Calculated properties

rev-vdW-DF2 gives MoTaSe4 (space group #187) (uniaxially strained by +0.8% along [11-20]) a DOS within ~0.2 eV of EF of 0.437 states/eV per atom.

PBE0@PBE predicts that Ta2O5 (tantalum pentoxide) (space group #139) has a computed band gap Eg of 4.1 eV. In the lab, Ta2O5 (phase not stated) shows a band gap of 4.0 eV.

PBE+U gives Hf2CoKF11 (space group #12) a unit-cell edge length a of 9.385 Å, a unit-cell parameter b of 7.043 Å, a unit-cell edge length c of 7.744 Å and a lattice angle β of the conventional cell of 114.7 °.

DFT (PBEsol) predicts that Ge2ScSbTe5 (space group Cm) (remark: doubtful: the gap is so narrow that the bands may be inverted) has an orientationally averaged effective hole mass (harmonic average) of 0.143 m0.

LAK gives ordered Ta0.4Nb0.6P (space group #166) a computed band gap Eg of 0.0 eV.

PBE0@PBE gives a 2D sheet of Sn3HfSe6S2 an IP of 7.0 eV.

GW (G0W0 from PBE) gives alpha-CsCl (space group Pm-3m) (+0.5% biaxial strain in the (111) plane) a computed band gap Eg of 7.8 eV. In experiments on unstrained CsCl (Pm-3m), the band gap is 8.3 eV.

PET-OMat-S (machine-learned potential) gives Pt4GeSi3 (space group Cmc21) a volume of 16 Å3/atom.

PBE+D3(BJ) gives ZrTe2 (space group P-3m1) (+1.5% biaxial strain in the (0001) plane, other dimensions held) a DOS within ~0.2 eV of EF of 0.320 states/eV per atom, an average electron speed at the Fermi level of 4.927 10⁵ m/s, an energy relative to the unstrained structure of 3.552 meV atom⁻¹ and a mean in-plane normal stress in the tension-positive convention of 1.299 GPa.

r²SCAN+D3(BJ)-ATM+SOC predicts that cubic tungsten carbide (biaxially strained by -1.5% in the (110) plane) (remark: without LO-TO splitting) has a top zone-centre optical mode of 455 cm^-1.

DFT-LDA gives SnTiS3Se (space group #156) (biaxially strained by +0.8% in the (0001) plane) an energy relative to the unstrained structure of 1.297 meV atom⁻¹ and a mean in-plane normal stress in the tension-positive convention of 1.250 GPa.

DFT-LDA predicts that Heusler MnCo2Si has a stiffness matrix element C12 of 211.6 GPa, a stiffness matrix element C44 of 163.8 GPa, a largest on-site spin moment of 2.763 μB, a Voigt-Reuss-Hill Poisson ratio ν_VRH of 0.300, an isotropic aggregate VP of 7.297 km/s and a S-wave velocity of the polycrystalline material of 3.899 km/s. In experiments on MnCo2Si (Fm-3m), the ordered moment is 3.57 μB (Heusler, for Mn).

PBE0 predicts that CoSbS (cobalt antimony sulfide) (space group #198) (biaxially strained by -2.4% in the (001) plane) has a computed smallest direct gap of 2.193 eV. When CoSbS (Pbca) is measured, the band gap is 0.69 eV (undoped, from high-temperature resistivity, Arrhenius fit of resistivity).

PW91 predicts that a sheet of HfSSe (+2.4% biaxial strain in its plane) (remark: doubtful) has an IP of 6.1 eV.

DFT (PBEsol) gives SnGe2Te3 (space group #164) ([11-20] axis strained by +4.5%, remaining dimensions unchanged) a ⟨dNN⟩ of 2.992 Å, a shortest bond length from Ge to its first coordination sphere of 2.967 Å and a distance from Ge to its farthest first-shell neighbor of 3.040 Å.

DFT (PBE) gives Ru6ZrGe3Si3 (space group #187) a volume of 15 Å3/atom.